ScCuAl5 (#123)
functional: DFT-r2SCAN
states at the Fermi level: 0.28 per eV per atom

BaBe2CoF8 (#12)
functional: r2SCAN+U
distance to the next valence band of its spin: 0.09 eV
distance to the valence top of the other spin: 0.95 eV

Ba2Sr5Bi3P2 (I4/mmm)
functional: r2SCAN+rVV10
electrons per atom (filled shells, P 3p): 5.0
band centre from the Fermi level (filled shells, P 3p): -1.30 eV

RbLuCuS3 (Cmcm)
functional: DFT-r2SCAN
largest spin moment within a sphere: 0.30 μB